{"compound": "InGa₇Se₄S₄", "space_group": "Cm, no. 8", "method": "PBE+D3(BJ)", "formation energy from the elements [eV per atom]": -0.61}
{"compound": "Ga7AlN8", "space_group": "Cm", "system": "-1.5% uniaxial strain along [010]", "method": "DFT-PBE", "longest N–X distance (X = first-shell neighbor) [Å]": 1.979, "mean lateral strain ε_lat [%]": 0.345}